DFT results

[GGA-PBEsol] Ca2AuO2I (R-3m): lowest optical phonon at the zone centre (negative if imaginary) = 57.19 cm⁻¹, mean electronic relative permittivity = 4.779, mean lattice thermal conductivity at 300 K = 4.320 W/(m K), lattice thermal conductivity across the c axis at 300 K = 5.074 W/(m K), lattice thermal conductivity along the c axis at 300 K = 2.810 W/(m K), mean lattice thermal conductivity at 300 K with a single isotope of each element = 4.349 W/(m K)
[PET-OMat-S (machine-learned potential)] Zr2CuAs4 (P-4m2) (remark: without LO-TO splitting): top optical phonon = 225 cm⁻¹
[GGA-PBEsol] Ti2Zn2Sn (Cmmm): longitudinal speed of sound in a polycrystal = 5.384 km/s, transverse speed of sound in a polycrystal = 3.042 km/s, elastic Debye temperature = 398.4 K
[HSEsol] InGa2PAs2 (#119): computed band gap = 1.29 eV
[LDA+SOC] 3R-molybdenum disulfide (#160), -1% uniaxial strain along [1-100]: computed band gap = 0.69 eV
[optB88-vdW] Hg4SSeTe2 (#121), -2.4% uniaxial strain along [110]: volume = 32.3 Å³ per atom
[HISS] phi-AgIn2 (I4/mcm), -4.5% biaxial strain in the (110) plane, other dimensions held: computed band gap = 0.00 eV [experiment: unstrained AgIn2 (C16, I4/mcm): band gap 0 eV (a metal, no gap)]
[DFT-LDA] lead zirconate (#167) (remark: doubtful: it includes the strain energy of another functional's geometry): energy of formation = -2.79 eV per atom